DFT-HSE06 run on Cs2NaC6N9 [P63/m], (11-20) surface, ending in N over N, 4 C (out of C4N4), 4 N (out of C4N4) and N, from the bulk band edges finished: ionization potential (IP) = 7.30 eV
DFT-HSE06 run on CuZn2AlS4 [I-42m], (110) surface, ending in CuAlS2 over Zn2S2, from the bulk band edges finished: ionization potential (IP) = 6.30 eV
DFT-HSE06 run on (100)-oriented C4H3KN2O4 surface [C2/c], terminated by 4 N over OH, from the bulk band edges finished: ionization potential (IP) = 6.98 eV
DFT-HSE06 run on Cu2ZnSiS4 [Pmn21], (230) surface, ending in half a plane of Cu2ZnSiS4 over Cu2ZnSiS4, from the bulk band edges finished: ionization potential (IP) = 5.81 eV
DFT-HSE06 run on (10-11)-oriented ilmenite-type magnesium metagermanate surface [R-3], terminated by O over Ge, from the bulk band edges finished: ionization potential (IP) = 9.65 eV
DFT-r2SCAN run on (110)-oriented pyrite-type magnesium peroxide surface, terminated by O over Mg2O2, from the bulk band edges finished: ionization potential (IP) = 6.47 eV
DFT-r2SCAN run on α'-Sr2SiO4 [Pnma], (001) surface, ending in Sr over 2 O, from the bulk band edges finished: ionization potential (IP) = 4.49 eV
DFT-HSE06 run on GaVO4 (gallium vanadate) [C2/m], (100) surface plane, terminated by O over V, from the bulk band edges finished: ionization potential (IP) = 10.06 eV